First-principles data

PBEsol run on SiO2 (amorphous, surface OH: 4.1 nm⁻²), band of the C-C stretch of CH bonded to two C and Hf (the higher in wavenumber of 2 such; 2 modes per cell) at the reacting site before the step O-H* + O-Hf(C5H5)(NMe2)2* → (O)2Hf(C5H5)(NMe2)* + HNMe2 (earlier: HfCp(NMe2)3 binds at O-H and loses NMe2 as HNMe2), cell area 1.5 nm² (remark: not checked against measurements; one small patch, and a learned potential made the glass) finished: infrared intensity per cell for polarization perpendicular to the surface = 0.0 km/mol
PBEsol run on clean Si(001)-2×1, band of the antisymmetric Si-H stretch of SiH2 bonded to Si (one mode per cell) at the reacting site after the step Si2H6(g) → Si2H5* + H* (at the two atoms of one dimer (bare Si and bare Si)), 2.4 nm² cell (remark: not checked against measurements; the product may have lower forms) finished: infrared intensity per cell for polarization perpendicular to the surface = 14 km/mol